Computed values

With DFT-PBEsol, we obtain for hexagonal MgYAu2 (space group P63/mmc) a N(E) within ~0.4 eV of E_F of 0.530 states/eV per atom. With DFT-r2SCAN, we obtain for a neutral S vacancy (4-fold site) in V2AuS4 (space group Imm2) (35-atom cell) (remark: doubtful) a N(E) within ~0.4 eV of E_F of 0.312 states/eV per atom, a spin polarization near the Fermi level of -23.96 %, a net μ_spin per cell of 4.926 Bohr magnetons and a largest on-site spin moment of 1.070 Bohr magnetons. With DFT-PBEsol, we obtain for the neutral V(Zr) defect in cubic Hf6Zr2N (space group Fm-3m) (periodic cell with 36 atoms) a N(E) within ~0.4 eV of E_F of 1.029 states/eV per atom. Calculations on the Ge(Sb) defect in monoclinic Au7AgIn2Sb2 (space group C2/m) (sublattice concentration 1/4) with GAM yield a N(E) within ~0.4 eV of E_F of 0.408 states/eV per atom.